Vacancy-mediated Rh diffusion in tantalum carbide (Fm-3m, no. 225) (on Ta's site, paired with a vacancy of Ta) was studied in optB86b-vdW on r2SCAN geometries (remark: the same calculation in r2SCAN missed its lab check), where its diffusion activation energy at constant vacancy concentration equals 4.38 eV.
Within RPBE on r2SCAN geometries, vacancy-mediated Ca diffusion in cobalt disilicide (Fm-3m, no. 225) (on Si's site, paired with a vacancy of Si) (remark: the same calculation in r2SCAN missed its lab check; an upper bound) is found to have a diffusion activation energy at constant vacancy concentration of 0.16 eV.
Within r2SCAN meta-GGA, Sb migration by the vacancy mechanism in Ni2Al3 (P-3m1) (on Al's site, paired with a vacancy of Al) (remark: this method missed its lab check; an upper bound) is found to have a diffusion activation energy at constant vacancy concentration of 0.65 eV.
Within PBEsol on r2SCAN geometries, vacancy-mediated Hf diffusion in nickel disilicide (Fm-3m, no. 225) (on Ni's site, paired with a vacancy of Ni) (remark: the same calculation in r2SCAN missed its lab check) is found to have a diffusion activation energy at constant vacancy concentration of 1.42 eV.
Within PBEsol on r2SCAN geometries, Zn migration by the vacancy mechanism in VN (P-6m2) (on N's site, paired with a vacancy of N) (remark: the same calculation in r2SCAN missed its lab check; an upper bound; a structure wasn't relaxed in its final electronic state) is found to have a diffusion activation energy at constant vacancy concentration of 2.36 eV.
Within optB86b-vdW on r2SCAN geometries, Ru migration by the vacancy mechanism in Pd2Si (P-62m) (on Pd's site, paired with a vacancy of Pd) (remark: the same calculation in r2SCAN missed its lab check) is found to have a diffusion activation energy at constant vacancy concentration of 1.29 eV.
Ca migration by the vacancy mechanism in Ta2AlC (P63/mmc) (starting from Ca on Al's site and a vacancy of Al, whose lowest pair has Ca moved to Ta's site) was studied in r2SCAN meta-GGA (remark: this method missed its lab check; an upper bound), where its diffusion activation energy at constant vacancy concentration equals 0.85 eV.
Within PBEsol on r2SCAN geometries, Sc migration by the vacancy mechanism in TiN (Fm-3m) (on Ti's site, paired with a vacancy of Ti) (remark: the same calculation in r2SCAN missed its lab check) is found to have a diffusion activation energy at constant vacancy concentration of 3.95 eV.
Within optB86b-vdW on r2SCAN geometries, vacancy-mediated Cr diffusion in Al₃Ru₂ (I4/mmm, no. 139) (on Al's site, paired with a vacancy of Al) (remark: the same calculation in r2SCAN missed its lab check; an upper bound) is found to have a diffusion activation energy at constant vacancy concentration of 0.56 eV.
Within PBEsol on r2SCAN geometries, vacancy-mediated Zn diffusion in molybdenum phosphide (P-6m2, no. 187) (on P's site, paired with a vacancy of P) (remark: the same calculation in r2SCAN missed its lab check) is found to have a diffusion activation energy at constant vacancy concentration of 1.95 eV.
Within RPBE on r2SCAN geometries, vacancy-mediated Bi diffusion in AlSc (Pm-3m, no. 221) (on Al's site, paired with a vacancy of Al) (remark: the same calculation in r2SCAN missed its lab check; the whole cell distorts, so it may depend on the cell's size; an upper bound) is found to have a diffusion activation energy at constant vacancy concentration of 2.03 eV.
Vacancy-mediated Ir diffusion in titanium monosilicide (Pnma, no. 62) (on Si's site, paired with a vacancy of Si, axes b < c < a) was studied in RPBE on r2SCAN geometries (remark: the same calculation in r2SCAN missed its lab check; an upper bound), where its diffusion activation energy at constant vacancy concentration equals 2.38 eV.
Vacancy-mediated Hf diffusion in AlOs (Pm-3m, no. 221) (on Al's site, paired with a vacancy of Al) was studied in optB86b-vdW on r2SCAN geometries (remark: the same calculation in r2SCAN missed its lab check), where its diffusion activation energy at constant vacancy concentration equals 3.93 eV.
Within PBEsol on r2SCAN geometries, Mg migration by the vacancy mechanism in NbC (Fm-3m) (on Nb's site, paired with a vacancy of Nb) (remark: the same calculation in r2SCAN missed its lab check; the ideal crystal is unstable in this method) is found to have a diffusion activation energy at constant vacancy concentration of 5.34 eV.
Within optB86b-vdW on r2SCAN geometries, vacancy-mediated Ti diffusion in zirconium diboride (P6/mmm, no. 191) (on Zr's site, paired with a vacancy of Zr) (remark: the same calculation in r2SCAN missed its lab check; may not be converged with the cell's size) is found to have a diffusion activation energy at constant vacancy concentration of 5.73 eV.
Within PBEsol on r2SCAN geometries, Cr migration by the vacancy mechanism in IrAl (Pm-3m) (on Al's site, paired with a vacancy of Al) (remark: the same calculation in r2SCAN missed its lab check) is found to have a diffusion activation energy at constant vacancy concentration of 3.53 eV.
Vacancy-mediated Mn diffusion in rhodium aluminide (Pm-3m, no. 221) (on Rh's site, paired with a vacancy of Rh) was studied in optB86b-vdW on r2SCAN geometries (remark: the same calculation in r2SCAN missed its lab check; an upper bound), where its diffusion activation energy at constant vacancy concentration equals 3.25 eV.
Within RPBE on r2SCAN geometries, vacancy-mediated Cr diffusion in niobium diboride (P6/mmm, no. 191) (on Nb's site, paired with a vacancy of Nb) (remark: the same calculation in r2SCAN missed its lab check) is found to have a diffusion activation energy at constant vacancy concentration of 5.13 eV.
Vacancy-mediated Au diffusion in niobium trialuminide (I4/mmm, no. 139) (on Al's site, paired with a vacancy of Al) was studied in r2SCAN meta-GGA (remark: this method missed its lab check), where its diffusion activation energy at constant vacancy concentration equals 1.80 eV.
Vacancy-mediated vanadium diffusion in trimolybdenum silicide (Pm-3n, no. 223) (on Mo's site, paired with a vacancy of Mo) was studied in RPBE on r2SCAN geometries (remark: the same calculation in r2SCAN missed its lab check), where its diffusion activation energy at constant vacancy concentration equals 2.80 eV.
Within r2SCAN meta-GGA, vacancy-mediated W diffusion in zirconium carbide (Fm-3m, no. 225) (on Zr's site, paired with a vacancy of Zr) (remark: this method missed its lab check; a lower path may be missing) is found to have a diffusion activation energy at constant vacancy concentration of 5.27 eV.
Na migration by the vacancy mechanism in W2C (P-31m) (on W's site, paired with a vacancy of W) was studied in r2SCAN meta-GGA (remark: this method missed its lab check), where its diffusion activation energy at constant vacancy concentration equals 3.16 eV.
Within PBEsol on r2SCAN geometries, vacancy-mediated Bi diffusion in titanium disilicide (Fddd, no. 70) (on Si's site, paired with a vacancy of Si, axes a < b < c) (remark: the same calculation in r2SCAN missed its lab check) is found to have a diffusion activation energy at constant vacancy concentration of 0.51 eV.
Vacancy-mediated Ga diffusion in titanium diboride (P6/mmm, no. 191) (on Ti's site, paired with a vacancy of Ti) was studied in PBEsol on r2SCAN geometries (remark: the same calculation in r2SCAN missed its lab check; may not be converged with the cell's size; an upper bound), where its diffusion activation energy at constant vacancy concentration equals 5.15 eV.
Vacancy-mediated Ta diffusion in iridium oxide (P4₂/mnm, no. 136) (on Ir's site, paired with a vacancy of Ir) was studied in RPBE on r2SCAN geometries (remark: the same calculation in r2SCAN missed its lab check; a lower path may be missing), where its diffusion activation energy at constant vacancy concentration equals 3.80 eV.
Within RPBE on r2SCAN geometries, vacancy-mediated Ir diffusion in tantalum hemicarbide (P-3m1, no. 164) (on Ta's site, paired with a vacancy of Ta) (remark: the same calculation in r2SCAN missed its lab check) is found to have a diffusion activation energy at constant vacancy concentration of 2.01 eV.
Within RPBE on r2SCAN geometries, vacancy-mediated Nb diffusion in AlNTi₂ (P6₃/mmc, no. 194) (on Al's site, paired with a vacancy of Al) (remark: the same calculation in r2SCAN missed its lab check) is found to have a diffusion activation energy at constant vacancy concentration of 0.83 eV.
Ti-vacancy-assisted migration of Ti-site Ta in CNTi₂ (I4₁/amd, no. 141) (an ordered alloy) was studied in r2SCAN meta-GGA (remark: this method missed its lab check), where its diffusion activation energy at constant vacancy concentration equals 4.67 eV.
Within r2SCAN meta-GGA, vacancy-mediated Si diffusion in hafnium carbide (Fm-3m, no. 225) (on C's site, paired with a vacancy of C) (remark: this method missed its lab check) is found to have a diffusion activation energy at constant vacancy concentration of 3.01 eV.
Vacancy-mediated Hf diffusion in tantalum diboride (P6/mmm, no. 191) (on Ta's site, paired with a vacancy of Ta) was studied in RPBE on r2SCAN geometries (remark: the same calculation in r2SCAN missed its lab check), where its diffusion activation energy at constant vacancy concentration equals 6.18 eV.